Compound & Space group & Case & Functional & Remark & Result \\
\hline
NaCuF3 & Pnma & - & r²SCAN & - & volume 11.6 Å³/atom \\
Ga6AlSb7 & Cm & Pb_Ga defect (site 2 of 6), 1 in 18 & DFT-LDA & doubtful: it includes the strain energy of another functional's geometry & substitution energy 1.04 eV \\
Rh12TiAl3 & Fmm2 & - & PET-MAD-S 1.6 (machine-learned potential) & - & formation energy -0.52 eV/atom \\
Be3CdZn3S7 & R3m & - & r²SCAN+D4 & - & calculated widest gap near the Fermi level 2.399 eV; calculated gap between filled and empty levels 2.399 eV \\
Ti2Te3(010) & C2/m & 3.7 Å film & r²SCAN & - & calculated band gap 0.36 eV \\
Hf2Ti3Ge4(010) & P2_1/c & 6.8 Å film & HISS & - & work function 3.29 eV \\
Ru8PbB9 & Cc & middle pair & HSE12+SOC & - & density of states within about 0.4 eV of the Fermi level 0.169 states/eV per atom \\
BaNiO2(100) & Cmcm & 11.3 Å film & r²SCAN & - & ionization potential 2.88 eV \\